| Compound | Symmetry | Case | Theory | Remark | Result |
|---|---|---|---|---|---|
| rhombohedral lanthanum aluminum oxide | R-3c | Mo at the Al position, each chemical potential set to the energy per atom of the pure element | rev-vdW-DF2 with HSE06 band edges | not checked against measurements | midgap formation energy 4.23 eV; energetically most favorable charge state, Fermi level halfway between VBM and CBM 2 e |
| beta-Si3N4 | P63/m | C on Si's site next to Ti on Si's site, charge +1, spin 1/2, about C1 symmetry, nucleus: C with 3 N at 1.36 to 1.39 Å, part of the defect, 2.6 Å from the atom with the most spin | PBEsol on HSE06 geometries | - | A<sub>iso</sub>(¹³C) 0.19 MHz; dipolar ¹³C hyperfine coupling constant T (A∥ = a<sub>iso</sub> + 2T) 0.74 MHz; atomic spin population (Voronoi partitioning) 0.000 electrons |
| alpha-quartz silicon dioxide | - | F–vacancy complex (F<sub>O</sub>–Vac<sub>O</sub>), total magnetization (μB): 1 for q = +2, 0 for q = +1, metastable minimum for q = +1 | DFT (r2SCAN) | one charge is never the lowest (negative U); the pair isn't bound at some charges; such barriers missed their lab check, and real ones can be far lower | Marcus barrier height for electron trapping at the defect with charge +2 1.55 eV; classical barrier to hole trapping by the defect in charge state +1, from configuration-coordinate curves 0.00 eV; E<sub>b</sub> (Marcus), hole capture, q = +1 0.00 eV |
| HfZrO<sub>4</sub> (hafnium zirconate) | Pc | vacancy–H complex (Vac<sub>O</sub>–H<sub>i</sub>), at an O site coordinated by 1 Hf and 2 Zr (mean distance 2.11 Å), magnetic moment 0 μB in charge state -1 and 1 μB in charge state -2, metastable configuration in charge state -1 | hybrid DFT (HSE06) | the host also self-traps holes; such values missed their lab check | PL band width W(0 K) for hole capture by the -2 state 0.48 eV |